First-principles data

amorphous HfO2 with 6.7 OH groups/nm², surface Hf atom (bonded to 6 O, and to F of the adsorbate; 3.3 Å below the adsorbate-free surface's top heavy atom) beside intact adsorbed BF3, coverage 0.84 × 10¹⁴ cm⁻² by r2SCAN+rVV10 (remark: one small patch, and a learned potential made the glass; a bond of the surface opens) -> d_min(Hf–O) 1.99 angstrom, maximum bond distance r_max(Hf–O) 2.32 angstrom, Hf–F(ads) bond length 2.28 angstrom